Calculations on the gas-phase dissociative ionization e⁻ + SnMeF2 → SnF2 + CH3⁺ + 2 e⁻ with B2GP-PLYP-D3(BJ)//ωB97X-D3(BJ) (remark: not checked against measurements) yield an Eth (thermochemical, 0 K) of 10.44 eV.
Calculations on the gas-phase dissociative ionization e⁻ + AlMe(nBu) → AlMe⁺ + nBu + 2 e⁻ with r2SCAN-D4//ωB97X-D3(BJ) (remark: not checked against measurements) yield an Eth (thermochemical, 0 K) of 9.35 eV.
Calculations on the reaction IrCl(NH2)(g) + e⁻ → IrCl(g) + NH2⁻(g) with ωB97M-V//ωB97X-D3(BJ) (remark: not checked against measurements; a ground state's spin is unsure) yield an Eth (thermochemical, 0 K) of 2.70 eV.
With r2SCAN-D4//ωB97X-D3(BJ), we obtain for the gas-phase ion-pair formation e⁻ + Ru(CO)4(PMe3) → Ru(CO)4⁻ + PMe3⁺ + e⁻ (remark: not checked against measurements) an Eth (thermochemical, 0 K) of 7.41 eV.
With B2GP-PLYP-D3(BJ)//ωB97X-D3(BJ), we obtain for SiH2ClSiH2⁻ formation by electron attachment to gas-phase Si2H5Cl with loss of a neutral hydrogen atom (parent molecule: chlorodisilane) (remark: not checked against measurements) an Eth (thermochemical, 0 K) of 1.61 eV.
With CCSD(T)//ωB97X-D3(BJ), we obtain for the gas-phase dissociative ionization e⁻ + tBuBr → CH3CBr(CH2)CH3⁺ (rearranged) + H + 2 e⁻ (parent molecule: tert-butyl bromide) an Eth (thermochemical, 0 K) of 11.19 eV.
Calculations on the gas-phase dissociative ionization e⁻ + RuH2F → RuHF + H⁺ + 2 e⁻ with CCSD(T)//ωB97X-D3(BJ) (remark: not checked against measurements; a species has a lower, rearranged form; a ground state's spin is unsure) yield an Eth (thermochemical, 0 K) of 15.89 eV.
With PBE0-D3(BJ)//ωB97X-D3(BJ), we obtain for the gas-phase dissociative ionization e⁻ + HfCp(OH)3 → HfCp(OH)2⁺ + OH + 2 e⁻ (remark: not checked against measurements) an Eth (thermochemical, 0 K) of 11.05 eV.
With ωB97M-V//ωB97X-D3(BJ), we obtain for the process TiOBr2(g) + e⁻ → TiBr2(g) + O⁺(g) + 2e⁻ (remark: not checked against measurements) an Eth (thermochemical, 0 K) of 20.00 eV.
Calculations on the gas-phase dissociative ionization e⁻ + GeMe3(acac) → GeMe3⁺ + acac + 2 e⁻ (acac: acetylacetonato) with PBE0-D3(BJ)//ωB97X-D3(BJ) (remark: not checked against measurements) yield an Eth (thermochemical, 0 K) of 9.47 eV.
With r2SCAN-D4//ωB97X-D3(BJ), we obtain for the gas-phase ion-pair formation e⁻ + RuCp(SiH3)(CO) → RuCp(CO)⁺ + SiH3⁻ + e⁻ (remark: not checked against measurements) an Eth (thermochemical, 0 K) of 8.71 eV.
With ωB97M-V//ωB97X-D3(BJ), we obtain for the gas-phase ion-pair formation e⁻ + Hf(OiPr)2 → Hf(OiPr)⁺ + OiPr⁻ + e⁻ (remark: not checked against measurements) an Eth (thermochemical, 0 K) of 9.44 eV.
Calculations on the I⁻ + SnClI2⁺ ion-pair channel of gas-phase SnClI3 under electron impact with r2SCAN-D4//ωB97X-D3(BJ) (remark: not checked against measurements) yield an Eth (thermochemical, 0 K) of 7.25 eV.
Calculations on the gas-phase dissociative ionization e⁻ + Ge(NH2)4 → Ge(NH2)3 + NH2⁺ + 2 e⁻ with ωB97M-V//ωB97X-D3(BJ) (remark: not checked against measurements) yield an Eth (thermochemical, 0 K) of 14.87 eV.
Calculations on the gas-phase dissociative ionization e⁻ + SnCl2(OEt) → SnCl2 + OEt⁺ (rearranged) + 2 e⁻ with B2GP-PLYP-D3(BJ)//ωB97X-D3(BJ) (remark: not checked against measurements) yield an Eth (thermochemical, 0 K) of 7.60 eV.
With r2SCAN-D4//ωB97X-D3(BJ), we obtain for the O⁻ + W(O)H2⁺ ion-pair channel of gas-phase WO2H2 under electron impact (remark: not checked against measurements) an Eth (thermochemical, 0 K) of 14.55 eV.